First-principles data

Compound & System & Theory & Remark & Result \\
\hline
*H2O → *OH + *H on the Al/Co-terminated CoAl(110) facet & - & r2SCAN+rVV10//rev-vdW-DF2 & the same calculation in rev-vdW-DF2 missed its lab check; the slab's lower magnetic state isn't used & energy barrier for the surface reaction from the adsorbed initial state 0.49 eV; apparent activation energy relative to the gas-phase reactant 0.01 eV \\
interstitial H in amorphous InGaZnO4 of low density (5.53 g/cm³) & 168-atom sample no. 5 & r2SCAN & a learned potential made the glass; the activation energy is too high, to judge by measurements & long-range diffusion barrier relative to the most stable site, q = +1 1.44 eV \\